Calculated properties

Calculations on Si: silicon with 1 Ge and 1 P added, and 3 Si removed, in charge state −2, structure a27302 with PBEsol yield an energy referenced to the starting point of -0.28 eV.